Task: estimate the GGA-PBEsol result for the band of the symmetric C-H stretch of CH3 bonded to C (one mode per cell) at the reacting site after the step O-H* + Si(nPr)(OMe)3 → O-Si(nPr)(OMe)2* + MeOH on α-cristobalite SiO2(101) with 4.9 single silanols per nm² (1.6 nm² cell) (remark: not checked against measurements; the product may have lower forms).
Answer: infrared intensity (per cell, field normal to the surface) 0.1 km/mol

Task: estimate the rev-vdW-DF2 result for the band of the Hf-O stretch of O bonded to Hf and three Mg (mixed with the Mg-O stretch of O bonded to Hf and three Mg; skeletal bend at Mg bonded to six O; one mode per cell) at the reacting site after the step O-H* + HfCl4 → O-HfCl3* + HCl on hydroxylated MgO(111), with 13.1 bridging OH per nm² (0.9 nm² cell) (remark: not checked against measurements; the product may have lower forms).
Answer: infrared intensity (per cell, field normal to the surface) 43 km/mol

Task: estimate the GGA-PBEsol result for the band of the symmetric Si-Cl stretch of Cl bonded to Si (the 2nd highest in wavenumber of 3 such; one mode per cell) at the reacting site before the step O-Si(SiCl3)Cl2* + H2O → O-Si(SiCl3)Cl(OH)* + HCl (earlier: Si2Cl6 binds at O-H and loses Cl as HCl; SiCl3 = trichlorosilyl) on amorphous InGaZnO4 with a surface OH density of 6.9 nm⁻² (computational cell 1.2 nm² in area) (remark: not checked against measurements; one small patch, and a learned potential made the glass; rough, from few k-points).
Answer: infrared intensity (per cell, summed over both in-plane directions) 210 km/mol

Task: estimate the GGA-PBEsol result for the band of the scissor of NH2 bonded to Si (3 modes per cell) at the reacting site before the step N-H* + Mo(NtBu)2(NMe2)2 → N-Mo(NtBu)2(NMe2)* + HNMe2 on β-Si3N4(0001) with 6.0 NH2 and 6.0 NH per nm² (1.5 nm² cell) (remark: not checked against measurements; rough, from few k-points).
Answer: infrared intensity (per cell, summed over both in-plane directions) 29 km/mol

Q: What does rev-vdW-DF2 give for the band of the symmetric C-H stretch of CH3 bonded to Al and Ru (one mode per cell) at the reacting site after the step AlMe3 → AlMe2* + Me* on bare Ru(0001) (1.0 nm² cell) (remark: not checked against measurements; the product may have lower forms)?
A: The infrared intensity (per cell, field normal to the surface) is 0.0 km/mol.

Task: estimate the GGA-PBEsol result for the band of the bend of OH bonded to three Hf (the higher in wavenumber of 2 such; one mode per cell) at the reacting site after the step N-H* + HfCl4 → N-HfCl3* + HCl on aminated monoclinic HfO2(001) with surface densities of 3.8 bridging NH2/nm² and 3.8 bridging OH/nm² (computational cell 1.1 nm² in area) (remark: not checked against measurements; the product may have lower forms).
Answer: infrared intensity (per cell, field normal to the surface) 1.0 km/mol

Task: estimate the GGA-PBEsol result for the band of the bend of GeH bonded to three Ge (6 modes per cell) at the reacting site after the step Ge-H* + Hf(NMe2)4 → Ge-Hf(NMe2)3* + HNMe2 on H-terminated Ge(100)-(2×1) (one H per dimer atom) (computational cell 1.3 nm² in area) (remark: not checked against measurements; the product may have lower forms).
Answer: infrared intensity (per cell, field normal to the surface) 0.9 km/mol

Task: estimate the GGA-PBEsol result for the band of the antisymmetric C-H stretch of CH2 bonded to C and Ru (2 modes per cell) at the reacting site after the step Ru(dmbd)(CO)3 → Ru(dmbd)(CO)2* + CO* (dmbd = 2,3-dimethylbutadiene) on bare (110)-oriented Mo (computational cell 1.1 nm² in area) (remark: not checked against measurements; the product may have lower forms).
Answer: infrared intensity (per cell, field normal to the surface) 0.6 km/mol